Relaxed structures from a DFT study of a free-standing (001) film of 4 cation layers cut from antipolar orthorhombic (Pbca) HfO2; indexed on a 10.0 × 5.2 × 5.0 Å cell, bare

They can include metastable forms, forms that only their symmetry keeps from distorting, and reference structures, such as a clean host or a free molecule. Many lattices were held, and may come from another functional. Learned potentials proposed many of the starting structures, and made any amorphous part.

A film (16 Hf and 32 O atoms), relaxed in r2SCAN+rVV10:
48
Lattice="5.2154 0 0 0 9.9764 0 0 0 24.2" pbc="T T F"
O 1.893 8.277 7.02
O 4.245 0.443 7.23
O 2.087 5.417 7.172
O 1.305 2.669 7.345
Hf 0.989 6.853 7.957
Hf 3.119 9.202 8.234
Hf 0.175 1.509 8.403
Hf 2.311 3.947 8.453
O 4.563 7.847 8.773
O 3.98 2.809 9.142
O 1.691 0.361 9.18
O 1.014 5.294 9.501
O 1.804 7.713 9.634
O 3.608 5.198 9.668
O 4.201 0.235 9.952
O 1.329 2.753 10.048
Hf 4.977 4.04 10.64
Hf 0.102 8.639 10.654
Hf 2.603 1.263 10.952
Hf 2.481 6.232 10.953
O 3.712 7.778 11.531
O 1.409 9.795 11.693
O 4.044 2.625 11.908
O 1.293 4.796 12.007
O 3.919 5.183 12.191
O 1.165 7.354 12.29
O 3.793 0.187 12.513
O 1.497 2.203 12.669
Hf 2.73 3.748 13.246
Hf 2.604 8.714 13.251
Hf 5.108 1.34 13.544
Hf 0.234 5.939 13.558
O 3.883 7.226 14.152
O 1.006 9.744 14.25
O 1.603 4.782 14.531
O 3.406 2.265 14.565
O 4.197 4.684 14.698
O 3.515 9.614 15.025
O 1.234 7.173 15.054
O 0.647 2.133 15.425
Hf 2.9 6.031 15.746
Hf 5.035 8.469 15.798
Hf 2.09 0.777 15.967
Hf 4.221 3.125 16.243
O 3.911 7.304 16.855
O 3.12 4.56 17.026
O 0.964 9.536 16.972
O 3.317 1.7 17.18
